DFT results

Compound & Space group & Case & Functional & Te–Ge nearest-neighbour bond length for charge 0 [angstrom] & Displacement of Te from the lattice site in charge state 0 [angstrom] \\
\hline
Ge4Se3S & P-1 & Te on Se's site, an ordered alloy, on the 2i site with 3 Ge neighbours at a mean 2.56 Å & HSE06 & 2.71 & 0.12 \\